Task: estimate the GGA-PBE result for hexagonal Ru3Rh (P-6m2) (-1% (0001) biaxial strain).
Answer: lattice constant a 2.695 Å, lattice constant c 8.681 Å, density 12.35 g/cm³, mean distance to the nearest neighbour 2.647 Å, shortest distance from Rh to its first shell of neighbours 2.695 Å and longest distance from Rh to its first shell of neighbours 2.710 Å

Q: What does r²SCAN give for Ba2YCu3O8 (P4/mmm) (-1% biaxial strain in the (001) plane)?
A: The lattice constant a is 3.847 Å, the lattice constant c is 11.52 Å, the density is 6.647 g/cm³, the mean distance to the nearest neighbour is 2.092 Å, the shortest distance from Ba to its first shell of neighbours is 2.720 Å and the longest distance from Ba to its first shell of neighbours is 2.743 Å.